formula & space group & method & remark & volume [Å^3/atom] \\
\hline
BaRhSiO6 & P312 & DFT-LDA & doubtful & 13.2 \\